Computed values

1. Ge5Si in No. 4, nitrogen substitutional on germanium (N_Ge) (site 2 of 5), 1 out of 20: HSE06 ΔE_sub 1.92 eV
2. MoRh2Co in No. 139: PBEsol lowest q = 0 optical phonon frequency ν_opt (minus sign if imaginary) 149.4 cm-1
3. K6O2Se in No. 162: r²SCAN+D3(BJ)-ATM effective mass of electrons 0.39 mₑ
4. Ga4AlP4Sb in Cm, (010) surface, 5.9 Å film: SevenNet-l3i5 (machine-learned potential) surface energy σ 0.68 J/m²